compound & space group & case & method & surface energy per unit area [J m⁻²] \\
\hline
C15b LaMgNi$_{4}$ (110) surface & - & without spin polarization & r2SCAN+rVV10 & 1.71 \\
Li$_{2}$Pd (11-21) surface & No. 191 & - & r²SCAN & 0.79 \\
HfVTc (010) surface & No. 74 & - & r²SCAN & 2.97 \\
TiPdSi & Pnma & (112) surface & r²SCAN & 2.03 \\